Calculated properties

amorphous InGaZnO4, O atom (bonded to 2 In, 1 Ga and 1 Zn; to 2 In and 1 Zn without the defect; 3.97 Å from the defect) at interstitial H (charge -1; as H on metal; nearest metals Zn at 1.6 Å, In at 2.0 Å, Zn at 2.5 Å, Zn at 2.5 Å and Ga at 3.0 Å) / HSE06 on r2SCAN geometries (remark: such values missed their lab check; a learned potential made the glass; usually not the lowest form at this charge; the sign means little, as η is near 1) / C_Q(¹⁷O): 2.05 MHz